Simulation summary

r2SCAN with semicore states gives an O atom (bonded to 2 In and 2 Zn at 2.05 to 2.23 Å) in reduced-density amorphous InGaZnO$_{4}$ (ρ = 5.24 g cm⁻³) (non-defective cell, melt-quench realization 7) (remark: such values missed their lab check; a learned potential made the glass) a quadrupole coupling C_Q of ¹⁷O of 6.05 MHz.
r2SCAN on r2SCAN+rVV10 geometries predicts that a Cl atom (in Cl2HHfO; bonded to Hf; one of 2 alike) of the adsorbed product of the step O-HfCl3* + H2O → O-HfCl2(OH)* + HCl (earlier: HfCl4 binds at O-H and loses Cl as HCl) on α-cristobalite SiO$_{2}$(101) surface with 4.9 single silanol groups per nm² (at a coverage of 0.61/nm²) (remark: the product may have lower forms) has a Bader charge of Cl (ground state) of -0.62 e, a Bader charge of Cl (with the core hole, counting its charge) of 0.11 e, an adsorbate's gain of Bader electrons with the core hole (which overstates the charge transfer) of 0.16 and a range of the initial-state Cl 2p3/2 shifts over the like atoms (highest less lowest) of 0.17 eV.
transition-state theory on r2SCAN+rVV10 gives the reaction [C2H5O]* + Hf(MeCp)2Me(OMe) → Me* + [C2H5O]Hf(MeCp)2(OMe) (Hf(MeCp)2Me(OMe) = methoxo(methyl)bis(methylcyclopentadienyl)hafnium) at a full inhibitor layer of ethanol (bound by EtOH → C2H5O* + ½ H2; 5.7 per nm²), less one molecule per cell, on bare Ru(0001) surface (1.57 nm² supercell, gas pressure 10 Pa) (remark: not checked against measurements; an unconfirmed saddle; with estimated vibrations) a log10 of the prefactor of the reaction from the adsorbed state in s⁻¹ (250 °C) of 10.5 and a log10 of the rate constant of the reaction from the adsorbed state in s⁻¹ (250 °C) of -0.9.
transition-state theory on r2SCAN+rVV10 predicts that the reaction O-H* + Hf(NMe2)4 → O-Hf(NMe2)3* + HNMe2 (Hf(NMe2)4 = tetrakis(dimethylamido)hafnium) at a full inhibitor layer of pyrrole (bound by pyrrole + OH* → C4H4N* + H2O; 3.3 per nm²), less one molecule per cell, on amorphous HfO$_{2}$ surface with an OH density of 6.7 nm⁻² (1.19 nm² supercell, gas pressure 10 Pa) (remark: not checked against measurements; from a constrained structure, not a true saddle; one patch of a glass that a learned potential made; the top may be a constrained point on the way into the layer; with estimated vibrations) has a Arrhenius activation energy of the reaction from the adsorbed state (250 °C) of 0.23 eV, a log10 of the prefactor of the reaction from the adsorbed state in s⁻¹ (250 °C) of 7.5, a log10 of the rate constant of the reaction from the adsorbed state in s⁻¹ (250 °C) of 5.3, a log10 of the reverse rate constant in s⁻¹ (250 °C) of -0.3 and a log10 of the reaction probability per collision (250 °C) of -3.4.